Crystal & Space group & Theory & Result \\
\hline
WTiCN & R3m & WC & volume per atom 10.0 A^3/atom \\
AlBAs$_{2}$ & P-4m2 & PET-OMAD-S (machine-learned potential) & G$_{Hill}$ 51.88 GPa; polycrystalline Young's modulus (Hill) 130.8 GPa; elastic constant C$_{11}$ 165.5 GPa; elastic constant C$_{12}$ 34.44 GPa; elastic constant C$_{13}$ 63.17 GPa; elastic constant C$_{33}$ 168.5 GPa \\